PET-MAD-S 1.6 (machine-learned potential) run on AgInSTe (I2_12_12_1, No. 24), uniaxial [010] strain of -2.25% finished: atomic volume = 28.7 Å3/atom
SevenNet-l3i5 (machine-learned potential) run on Ba2TiNbO6 (Fm-3m, No. 225) finished: atomic volume = 13.7 Å3/atom